With HISS, we obtain for a V_Zn–H complex near the a-HfO2/a-InGaZn4O7 interface (2.2 Å into the amorphous InGaZn4O7 from interface 1) (remark: one site in one model; the defect moves or rebonds away from this site; includes a wider rearrangement of the stack; a lower state of another sort isn't counted; the passivant doesn't stay bonded at the defect; not checked against measurements) an Eb(H) at constant q = +1 (vs. free H atom, Eb > 0 means bound) of 4.29 eV.
Calculations on the band of the antisymmetric deformation of CH3 bonded to O (2 modes per cell) at the reacting site before the step OMe* → O* + CH3* (earlier: OMe is adsorbed alone) on clean Mo(110) surface (1.1 nm² cell) with r2SCAN+rVV10 (remark: such values missed their lab check in r2SCAN+rVV10) yield a harmonic vibrational frequency (intensity-weighted average) of 1466 cm⁻¹ and an ω_harm (D in place of H) of 1059 cm⁻¹.
With r2SCAN+rVV10, we obtain for the band of the skeletal bend at N bonded to two C and two Ir (mixed with the antisymmetric Ir-N stretch of N bonded to two C and two Ir; skeletal bend at Ir bonded to 9 Ir and N; the 2nd highest in wavenumber of 3 such; one mode per cell) at the reacting site before the step SiMe3* → SiMe2* + Me* (earlier: SiMe3(NMe2) dissociates at its bond to NMe2) on clean Ir(111) surface (1.0 nm² cell) a contribution of the assigned motion to the band of 45 %.
With HISS, we obtain for the Sc_Hf–v_O center in HfZrO4 (HZO) [#7] (on the O site with 2 Hf + 2 Zr neighbours at a mean 2.19 Å, net spin 1 μB at charge 0 and 0 μB at charge -1, in a metastable form at charge 0) (remark: the host also self-traps holes; such values missed their lab check) a vertical emission energy for radiative hole capture at charge state -1 of 3.75 eV and a vertical excitation energy from the VBM to the defect level, initial charge state 0 of 5.73 eV.
With PBEsol ΔSCF on r2SCAN+rVV10 geometries, we obtain for an Al atom (bonded to 3 Cl, and to O of the surface) of intact adsorbed AlCl3 on hydroxylated m-HfO2(001) at a bridging OH coverage of 7.6 nm⁻² (coverage 0.95 per nm²) (remark: its lab check passed, but had no case like this; its calibration, in a metal, may not carry over; at best metastable, as a reacted form is lower) an Al 2p3/2 BE (vs. E_vac of the adsorbate-free surface, one-point calibration to experiment) of 79.70 eV.
Calculations on the etch step SF6(g) → 3 F (each on 1 Al) + SF3 (on 1 N) (SF6 breaking its S-F bond) on bare AlN(10-10) (0.93 nm² cell) with transition-state theory on RPBE//r2SCAN+rVV10 (remark: not checked against measurements; a spin crossing wasn't calculated) yield a common logarithm of the rate in s⁻¹ per empty site for crossing the barrier from the gas at 1 Torr and 25 °C of -2.3, a common logarithm of the rate in s⁻¹ per empty site for crossing the barrier from the gas at 1 Torr and 250 °C of 0.1 and a common logarithm of the rate in s⁻¹ per empty site for crossing the barrier from the gas at 1 Torr and 600 °C of 1.7.
With RPBE on rescaled r2SCAN geometries, we obtain for interstitial O in VSi2 [P6222] (under 1 bar each of H2O and H2, if no compound forms) (remark: not checked against measurements) a log10 of the oxygen solubility (atoms per host atom) at 100 °C of -39.7, a log10 of the oxygen solubility (atoms per host atom) at 400 °C of -22.9 and a log10 of the oxygen solubility (atoms per host atom) at 800 °C of -14.9.
Calculations on the reaction Si-O + HCl → Si-Cl + H-O of one molecule with one Si-O bond in SiO2 (amorphous, ordinary density, from bond switching) (at one 1.63 Å bond picked for a low product, with the attacked Si bonded to 4 O, and the leaving O to 2 Si at an angle of 130° to the bond) with r2SCAN on r2SCAN+rVV10 geometries (remark: the same calculation in r2SCAN+rVV10 missed its lab check on reaction energies; the glass is a bond-switching model) yield a reaction energy ΔE referenced to the isolated molecule and the bare glass, negative if favorable of 0.04 eV.